Simulation summary

Within HSE06 ΔSCF on r2SCAN+rVV10 geometries, a surface O atom (bonded to 2 H and Hf; donating an H bond to O; 1.1 Å below the adsorbate-free surface's top heavy atom) beside intact adsorbed NbCl5 on amorphous HfO2 with 6.7 OH groups/nm² (θ = 0.84 nm⁻²) (remark: its lab check passed, but had no case like this; one small patch, and a learned potential made the glass; a bond of the surface opens) is found to have a core-level O 1s binding energy (from the vacuum level of the adsorbate-free surface, calibrated to one measured line) of 538.23 eV and a core-level O 1s binding-energy shift (relative to the substrate's own line) of 3.88 eV. Within optB88-vdW//rev-vdW-DF2, the surface reaction Mo(C6H6)2(ads) → Mo(C6H6)(ads) + C6H6(ads) on NH-covered Mo(110) (9.1 NH per nm²) (in-plane cell area 1.75 nm²) (remark: the same calculation in rev-vdW-DF2 missed its lab check on clean surfaces' barriers; the layer has a lower arrangement that the search missed; the barrier may be too high, as the path starts above the reactants' lowest state; the saddle has no imaginary mode on a rigid slab; any barrier to entering the layer is left out; DFT didn't follow the whole path) is found to have an energy of the transition state relative to the gas-phase reactant of -0.05 eV. Mg on Al's site next to N on O's site in alpha-Al2O3 (R-3c) (charge 0, spin 1, about C1 symmetry, nucleus: Al with 5 O at 1.84 to 1.97 Å and 1 N at 1.91 Å, 1.91 Å from the atom with the most spin) was studied in DD-PBE0 on HSE06 geometries, where its quadrupole coupling eQVzz/h of ²⁷Al equals -3.82 MHz and its net spin on the atom (in its Voronoi cell) equals -0.003 electrons. Within PBEsol ΔSCF on r2SCAN geometries, titanium-site rhodium in rutile titania (No. 136) (charge -1, atom: Ti with 6 O at 1.89 to 2.01 Å, 2.9 Å from the defect) (remark: such values missed their lab check, which had only other elements; less sure, as charge may have moved towards the hole) is found to have a core-level Ti 2p binding-energy shift (relative to the perfect crystal) of -0.26 eV.